First-principles data

Task: estimate the rev-vdW-DF2 result for InGaAl2Sb4 [P-42m, #111].
Answer: electronic density of states near the Fermi level (within about 0.4 eV) 0.420 states/eV per atom

Task: estimate the WC result for CsMnVCl6(11-20) [P312, #149] (slab thickness = 6.3 Å).
Answer: net spin moment 0.78 μB per atom

Task: estimate the N12 result for a (0001) thin film of Fe2Co3 (~8 Å slab cut parallel to {111} of the cubic parent structure, with Pd occupying the outermost Co sites).
Answer: work function φ 4.13 eV

Q: What does AM05 give for a neutral Mg-on-Cu antisite (6-fold site) in MgCu5 [F-43m] (48-atom cell)?
A: The electronic density of states near the Fermi level (within about 0.4 eV) is 0.359 states/eV per atom.

Task: estimate the r2SCAN result for Au substituting for Ni (site 3 of 4) in Co3PdNi4 [R3m] (25% Au).
Answer: a 2.611 Å, c 50.02 Å, average bond length at the dopant site (12 nearest neighbors) 2.687 Å and change in cell volume per atom 9.198 %

Task: estimate the r2SCAN result for the (001) surface of HfTi5In6 [Immm] (12.6 Å film).
Answer: surface energy γ 1.35 J/m²

Task: estimate the WC result for HgSnBi2(110) [Fm-3m, #225] (slab thickness = 8.1 Å).
Answer: work function φ 4.07 eV

Task: estimate the HSE06 result for Rh2ZnGe(110) [Fm-3m, #225] (slab thickness = 8.4 Å).
Answer: work function φ 4.78 eV

Q: What does PBEsol give for the point defect Mn_Pd in PdAl2 [Fm-3m, #225] (1 of 16 replaced)?
A: The spin polarization near the Fermi level is -6.12 % and the largest atomic spin magnetic moment is 2.265 Bohr magnetons.

Q: What does HSE06 give for Sr2ZrMnO6 [Fm-3m, #225] (remark: not the ground state)?
A: The calculated energy band gap is 3.43 eV.

Task: estimate the LDA result for a neutral O interstitial in Rb4IrO4 [C2/m] (36-atom cell) (remark: doubtful: the moment doesn't fit the electron count, so bands are partly filled on this k-mesh).
Answer: total spin moment per cell 11.69 Bohr magnetons and largest atomic spin magnetic moment 1.496 Bohr magnetons

Q: What does PBEsol give for PbBrI [P-62m, #189]?
A: The ρ is 7.391 g/cm^3, the average nearest-neighbor distance ⟨dNN⟩ is 3.217 Å, the a is 8.258 Å, the c is 4.724 Å and the mean separation ⟨d⟩ between lead and its 9 closest neighbors is 3.302 Å.

Q: What does r2SCAN give for eta-AuSn4(001) [Ccce, #68] (slab thickness = 13.0 Å)?
A: The work function φ is 4.26 eV.

Task: estimate the PBEsol result for the neutral point defect V_Mg (site 3 of 3) in Mg5Sc3 [Cmmm, #65] (32-site supercell).
Answer: electronic density of states near the Fermi level (within about 0.4 eV) 0.978 states/eV per atom

Task: estimate the MS-B86bl result for Ag3Cu(11-20) [P-6m2, #187] (slab thickness = 8.4 Å).
Answer: electronic density of states near the Fermi level (within about 0.2 eV) 0.277 states/eV per atom

Q: What does PET-OMAD-S (machine-learned potential) give for La6Al7 [R-3m, #166] (remark: without LO-TO splitting)?
A: The ω_max(Γ) is 262 cm^-1.

Task: estimate the WC result for the (100) surface of Ag2InGaTe4 [I-42m] (6.3 Å film) (remark: doubtful: it includes the strain energy of another functional's geometry).
Answer: surface energy γ 0.46 J/m²

Task: estimate the PET-OMAD-S (machine-learned potential) result for TaRh(101) [P4/mmm, #123] (slab thickness = 9.1 Å) (remark: doubtful: the cells may differ in a second way, such as a distortion that only some of them made, so their differences needn't come from the stated change).
Answer: surface energy γ 2.35 J/m²

Task: estimate the PBEsol result for Y3MnAl3Si2 [P-62m, #189] (remark: not the ground state).
Answer: V/N 18.7 Å3/atom

Task: estimate the PBEsol result for Rh4LiSn7 [P1] (middle pair).
Answer: electronic density of states near the Fermi level (within about 0.4 eV) 0.445 states/eV per atom

Task: estimate the PET-OMAD-S (machine-learned potential) result for the point defect Si_P in Ga4PAs3 [P-4m2, #115] (1 of 4 replaced).
Answer: substitution energy E_sub 1.29 eV

Q: What does PBEsol give for RbCr5S8 [C2/m, #12]?
A: The largest atomic spin magnetic moment is 2.862 Bohr magnetons.

Q: What does HSEsol give for the point defect Eu_Sr (next to 2 Pd and 10 Sn) in Sr2PdSn3 [Fmmm, #69] (doped with 12.5% europium)?
A: The electronic density of states near the Fermi level (within about 0.4 eV) is 0.368 states/eV per atom, the spin polarization near the Fermi level is -0.38 %, the total spin moment per cell is 7.073 Bohr magnetons and the largest atomic spin magnetic moment is 7.005 Bohr magnetons.

Q: What does r2SCAN give for InGeO3(10-10) [P-31m, #162] (slab thickness = 18.5 Å)?
A: The ionisation energy is 5.79 eV.